| crystal | symmetry | method | remark | highest Γ-point phonon frequency [1/cm] |
|---|---|---|---|---|
| SrCu₅ | F4̄3m, #216 | HSE | without LO-TO splitting | 230 |